| Crystal | Space group | Method | Remark | E_f [eV per atom] |
|---|---|---|---|---|
| CuGaW2O8 | C2/c | PBE | doubtful: it includes the strain energy of another functional's geometry | -1.80 |